Computed values

## RbHgBrF2 (P2_1/m, #11)
r2SCAN+rVV10 results
closest Hg–F contact distance: 2.15 Å
closest Hg–Br contact distance: 2.51 Å
closest Rb–F contact distance: 2.64 Å

## La2MgAu3Ga4 (P-4m2, #115)
DFT-r2SCAN results
hyperbolic spectral bandwidth Δ(ħω): 0.00 eV
mean ε2 over 800–2500 nm (interband only, no Drude term): 27